A Bi_Si center in magnesium silicide in #225 (1 in 16) was studied in r²SCAN+SOC (remark: doubtful), where its substitution energy E_sub equals 0.17 eV. Within r²SCAN+rVV10, P substituting for O (site 2 of 8) in Hf3ZrO8 in Pm (1 in 16) is found to have a substitution energy E_sub of 8.48 eV. Within r²SCAN+SOC, a Sc_Zr center (site 1 of 2) in ordered Hf0.5Zr0.375Ti0.125 in #31 (1 in 12) (remark: doubtful: it includes the strain energy of another functional's geometry) is found to have a substitution energy E_sub of -0.08 eV. Within r²SCAN+SOC, a Ge_Ga center (site 1 of 2) in ordered Ga1.5Al0.5NP in #38 (1 in 18) is found to have a substitution energy E_sub of 1.19 eV. A Bi_Sb center (8-fold site) in RbSb in #14 (1 in 16) was studied in DFT (LDA) (remark: doubtful: it includes the strain energy of another functional's geometry), where its substitution energy E_sub equals 0.15 eV. Within DFT-r2SCAN, an In_Al center in Al3NiTa2 in #166 (1 in 12) is found to have a substitution energy E_sub of 1.64 eV. A Ge_Sn center in SnIr2LaSb in #67 (1 in 6) was studied in DFT-r2SCAN, where its substitution energy E_sub equals -0.17 eV. A Cl_S center (site 2 of 5) in a sheet of Sn4ZrS10 (1 in 20) was studied in optB88-vdW (remark: doubtful: it includes the strain energy of another functional's geometry), where its substitution energy E_sub equals -0.91 eV. W substituting for Zr in LaZrTe3 in C2/m (1 in 6) was studied in MS1 (remark: doubtful: it includes the strain energy of another functional's geometry), where its substitution energy E_sub equals 3.04 eV. Within PET-OMat-S+D3(BJ) (machine-learned potential), a Cu_Mg center in ordered Mg0.25Cd0.5Hg0.25S in #121 (1 in 4) is found to have a substitution energy E_sub of 2.93 eV. Within OFR2, Ga substituting for Ge (site 7 of 9) in Sn2Ge9Si in P3m1 (1 in 36) (remark: doubtful: it includes the strain energy of another functional's geometry) is found to have a substitution energy E_sub of -0.04 eV. A Nb_Ta center in monoclinic lanthanum tantalate (1 in 4) was studied in SevenNet-0 (machine-learned potential), where its substitution energy E_sub equals 1.16 eV.